Computed values

HSE06 run on CaPb3Te4 (Cmmm) finished: theoretical least direct gap = 1.34 eV
r2SCAN run on PbLa2O2 (I4/mmm) finished: shear modulus = 30.4 GPa, Young's modulus = 77 GPa
r2SCAN run on cubic Sc2Ni6B (scandium nickel boride) (Fm-3m) (remark: the magnetic order is undecided) finished: largest atomic moment = 0.15 μB, magnetisation = 0.09 T, size of the spin polarisation at Fermi level = 50 %, lead of parallel spins over the best other order = 3 meV per magnetic atom
r2SCAN+DMFT at 600 K with a fixed double counting run on L10 PdMn (P4/mmm) finished: magnetic ions' share of the states at the poorer edge of the gap by DMFT, taken as 0 if there is no gap or a wide band sets it = 0.00 %
HSE06 run on monoclinic In2Sn3S7 (indium tin sulfide) (P21/m) finished: theoretical least direct gap = 1.08 eV, density = 4.84 g/cm³, energy above competing phases = 49 meV/atom
r2SCAN run on tetragonal Li2HgSnSe4 (lithium mercury tin selenide) (I-42m) finished: formation energy = -0.80 eV/atom
r2SCAN+U run on Bi3MnO7 (Pm) finished: shear modulus = 49 GPa, Young's modulus = 126 GPa
r2SCANh run on SrCu2O3 (Cmmm) finished: band gap by r2SCANh = 2.29 eV, excess of the least direct gap over the band gap by r2SCANh = 0.48 eV
r2SCAN+rVV10 run on rhombohedral Pt3PbSnSe2 (platinum lead tin selenide) (R-3m), spin polarisation off finished: density = 11.68 g/cm³, cohesive energy = 4.66 eV/atom, states at Fermi level = 0.137 per eV per atom
HSE06 run on orthorhombic PbAl2O4 (lead aluminum oxide) (Ama2) finished: theoretical least direct gap = 5.27 eV
r2SCAN+rVV10 run on orthorhombic SrZnSnSe4 (strontium zinc tin selenide) (Ama2) finished: bulk modulus = 37 GPa
r2SCAN run on tetragonal CdBeO2 (cadmium beryllium oxide) (I-42d) finished: bulk modulus = 154 GPa